DFT results

rev-vdW-DF2 predicts that the band of the Si-H stretch of SiH bonded to four Si (one mode per cell) at the reacting site after the step PH3(g) → PH2* + H* (at an adatom and the nearest rest atom (bare Si and bare Si)) on clean Si(111)-2×2 with adatoms (cell area 1.5 nm²) (remark: not checked against measurements; the product may have lower forms) has an infrared intensity (per cell, field normal to the surface) of 49 km/mol. PBEsol predicts that the band of the rock of CH3 bonded to N (the 3rd highest in wavenumber of 4 such; one mode per cell) at the reacting site after the step O-H* + O-Hf(C5H5)(NMe2)2* → (O)2Hf(C5H5)(NMe2)* + HNMe2 (earlier: HfCp(NMe2)3 binds at O-H and loses NMe2 as HNMe2) on amorphous SiO2 with 4.1 OH per nm² (1.5 nm² cell) (remark: not checked against measurements; one small patch, and a learned potential made the glass; the product may have lower forms) has an infrared intensity (per cell, field normal to the surface) of 0.2 km/mol.